First-principles data

We ran revPBE on the (111) surface plane of Cu3Au-type Pt3V (film 4.5 angstroms in thickness) and found that its magnetic moment is 0.06 μB per atom.